## Cd2Sn2SbAs3 in C2, interstitial Cu
the study of a defect (r2SCAN+rVV10, against HSE06's band edges) results
defect formation energy E_f (EF at midgap, most favorable chemical potentials): 0.82 eV
interstitial formation energy at mid-gap (elemental reference): 0.82 eV

## baddeleyite (ZrO₂), vanadium on the Zr site
the study of a defect (r2SCAN, against HSE06's band edges) results
defect formation energy E_f (EF at midgap, most favorable chemical potentials): 1.06 eV

## Ba₂ZnO₃ in C2/c, point defect Fᵢ
the study of a defect (r2SCAN, against HSE06's band edges) results
defect formation energy E_f (EF at midgap, most favorable chemical potentials): 0.62 eV
E_f(F_i) at EF = E_VBM + Eg/2 with μ_F at its elemental value: -3.36 eV

## Ba₂Cu₂S₃ in C2/m, point defect Agᵢ
the study of a defect (r2SCAN+rVV10, against HSE06's band edges) results
defect formation energy E_f (EF at midgap, most favorable chemical potentials): 0.95 eV
interstitial formation energy at mid-gap (elemental reference): 0.95 eV

## Cu₂In₂Te₃S in C2, point defect Oᵢ
the study of a defect (r2SCAN+rVV10, against HSE06's band edges) results
defect formation energy E_f (EF at midgap, most favorable chemical potentials): 1.67 eV
interstitial formation energy at mid-gap (elemental reference): -0.71 eV

## Hf₂(CN₂)N₂ in P3̄m1, point defect Sc_Hf
the study of a defect (r2SCAN, against HSE06's band edges, with one trapped carrier's self-interaction removed) results
defect formation energy E_f (EF at midgap, most favorable chemical potentials): 0.74 eV

## Ba₂SiTe₄ in P2₁/m, point defect Feᵢ
the study of a defect (r2SCAN+rVV10, against HSE06's band edges) results
defect formation energy E_f (EF at midgap, most favorable chemical potentials): 1.76 eV
interstitial formation energy at mid-gap (elemental reference): 1.48 eV

## Sb₁₆Se₂₁S₃ in P1̄, point defect P_Se
the study of a defect (r2SCAN+rVV10, against HSE06's band edges) results
defect formation energy E_f (EF at midgap, most favorable chemical potentials): 0.62 eV